{"compound": "Cu2K4Te2S", "space_group": "#15", "system": "Ni-on-Cu substitution (Ni_Cu)", "method": "the study of a defect (r²SCAN, along one configuration coordinate)", "full width at half maximum of the defect emission at 300 K [eV]": 0.35, "Huang-Rhys factor of the defect": 24.2}
{"compound": "AgInSiS4", "space_group": "I-4", "system": "Al on Si's site", "method": "the study of a defect (r²SCAN, along one configuration coordinate)", "full width at half maximum of the defect emission at 300 K [eV]": 0.20}
{"compound": "orthorhombic ZnSiN2", "space_group": "Pna21", "system": "Ge on N's site", "method": "the study of a defect (r²SCAN+rVV10, along one configuration coordinate)", "full width at half maximum of the defect emission at 300 K [eV]": 0.46, "Huang-Rhys factor of the defect": 7.3}
{"compound": "CdMg3Te4", "space_group": "#215", "system": "P-on-Te substitution (P_Te)", "method": "the study of a defect (r²SCAN+rVV10, along one configuration coordinate)", "full width at half maximum of the defect emission at 300 K [eV]": 0.36, "Huang-Rhys factor of the defect": 13.4}
{"compound": "AgLuSe2", "space_group": "#62", "system": "As-on-Se substitution (As_Se)", "method": "the study of a defect (r²SCAN, along one configuration coordinate)", "full width at half maximum of the defect emission at 300 K [eV]": 0.31, "Huang-Rhys factor of the defect": 18.1}
{"compound": "ZrHfO2S2", "space_group": "#4", "system": "P-on-S substitution (P_S)", "method": "the study of a defect (r²SCAN, along one configuration coordinate)", "full width at half maximum of the defect emission at 300 K [eV]": 0.40, "Huang-Rhys factor of the defect": 10.1}